r2SCAN meta-GGA predicts that a neutral vacancy on the Ta sublattice (V_Ta) in tantalum tungsten silicide TaWSi4 [C2/m] (36-atom cell) has a density of states within about 0.4 eV of the Fermi level of 0.273 states/eV per atom.
r2SCAN meta-GGA gives NbWSe3Te [P3m1] (remark: doubtful) a density of states within about 0.4 eV of the Fermi level of 0.429 states/eV per atom.
DFT (PBEsol) predicts that CNb2O [P-62m] has a density of states within about 0.4 eV of the Fermi level of 0.228 states/eV per atom.
GFN1-xTB (tight binding) predicts that an isolated sheet of NbSSe (remark: doubtful: the average over energy may be far from the value at the Fermi level itself, and can even change the other way) has a density of states within about 0.4 eV of the Fermi level of 0.974 states/eV per atom.
DFT (PBE) predicts that a P dopant on a Se site (P_Se) (site 2 of 4) in tantalum tungsten selenide TaW3Se8 [P-6m2] (12.5% P) (remark: doubtful) has a density of states within about 0.4 eV of the Fermi level of 0.381 states/eV per atom.
LAK predicts that the hafnium titanium tantalum silicide HfTiTa2Si8 [Cm] has a density of states within about 0.4 eV of the Fermi level of 0.366 states/eV per atom.
WC predicts that Se substituting for S (site 3 of 4) in MoReS4 [P-1] (1 in 16) (remark: doubtful: the cells may differ in a second way, such as a distortion that only some of them made, so their differences needn't come from the stated change) has a density of states within about 0.4 eV of the Fermi level of 0.383 states/eV per atom.
r2SCAN meta-GGA gives AsPPd2Sr [I4mm] a density of states within about 0.4 eV of the Fermi level of 0.411 states/eV per atom.
WC gives an Y dopant on a La site (Y_La) in CaCu5-type lanthanum pentanickel (25% Y) a density of states within about 0.4 eV of the Fermi level of 1.131 states/eV per atom, a spin polarisation near the Fermi level of -31.44 %, a net spin moment of the cell of 5.71 μB and a largest spin moment on one atom of 0.371 μB.
DFT (PBEsol) gives Au substituting for Cu in Zr5CuPb3 [P63/mcm] (1 in 4) a density of states within about 0.4 eV of the Fermi level of 0.789 states/eV per atom.
DFT (PBE) gives the iron nickel boride FeNiB2 [Amm2] a density of states within about 0.4 eV of the Fermi level of 0.434 states/eV per atom, a spin polarisation near the Fermi level of -4.58 % and a largest spin moment on one atom of 1.181 μB.
DFT (PBEsol) predicts that the tantalum niobium nitride Ta2NbN3 [P-6] has a density of states within about 0.4 eV of the Fermi level of 0.126 states/eV per atom.
PW91 gives a neutral vacancy on the S sublattice (V_S) (next to 3 Sn) in tungsten tin sulfide WSn3S8 [R-3m] (24-atom cell) (remark: doubtful: the average over energy may be far from the value at the Fermi level itself, and can even change the other way) a density of states within about 0.4 eV of the Fermi level of 0.072 states/eV per atom.
DFT-LDA gives Cl substituting for Se (site 3 of 3) in Cu2TeSe [P3m1] (11.1% Cl) a density of states within about 0.4 eV of the Fermi level of 0.386 states/eV per atom.
DFT (PBE) predicts that Pt3Au [Pm-3m] has a density of states within about 0.4 eV of the Fermi level of 1.103 states/eV per atom.
DFT (PBE) gives the iridium platinum oxide IrPtO4 [Pmmm] a density of states within about 0.4 eV of the Fermi level of 0.514 states/eV per atom.
DFT (PBEsol) gives the lithium barium nitride LiBa3N [P63/mmc] a density of states within about 0.4 eV of the Fermi level of 0.803 states/eV per atom.
revPBE predicts that intermetallic MgY2 [R32] has a density of states within about 0.4 eV of the Fermi level of 1.297 states/eV per atom.
DFT (PBEsol) predicts that BiFeO6RuSb [R3] has a density of states within about 0.4 eV of the Fermi level of 0.680 states/eV per atom, a spin polarisation near the Fermi level of -5.51 %, a largest spin moment on one atom of 3.529 μB and an energy of mixing from Bi2RuFeO6 and Sb2RuFeO6 in the R3 structure of 7.507 meV/atom.
DFT (PBEsol) gives an isolated sheet of ordered Sn0.5Ge0.5Te2 a density of states within about 0.4 eV of the Fermi level of 0.635 states/eV per atom.
revPBE gives a N dopant on an O site (N_O) (site 2 of 3) in barium strontium ruthenium oxide BaSrRu2O6 [Imm2] (8.33% N) a density of states within about 0.4 eV of the Fermi level of 0.483 states/eV per atom, a spin polarisation near the Fermi level of -18.21 %, a net spin moment of the cell of 4.56 μB and a largest spin moment on one atom of 1.294 μB.
DFT (PBEsol) predicts that a Zn dopant on an Al site (Zn_Al) (next to 4 Al, 2 Cu and 6 Ti) in intermetallic Ti2CuAl3 [Cm] (8.33% Zn) has a density of states within about 0.4 eV of the Fermi level of 0.746 states/eV per atom.
DFT (PBEsol) gives Pb substituting for Hf (site 1 of 2) in Hf3ZrN4 [Imm2] (16.7% Pb) a density of states within about 0.4 eV of the Fermi level of 0.282 states/eV per atom.
r2SCAN+rVV10 gives a Si dopant on a Ge site (Si_Ge) in thorium ruthenium germanide ThRu2Ge2 [I4/mmm] (1 in 10) a density of states within about 0.4 eV of the Fermi level of 0.433 states/eV per atom.